With r2SCAN ΔSCF, we obtain for the Y–vacancy complex (Y_La–Va_O) in hexagonal lanthana (charge 0, on the O site with 6 La at 2.73 Å, atom: Y with 6 O at 2.22 to 2.80 Å, part of the defect) (remark: such values missed their lab check, which had only other elements) an initial-state Y 3d binding-energy shift with respect to the Y_La defect with charge 0 of -0.13 eV.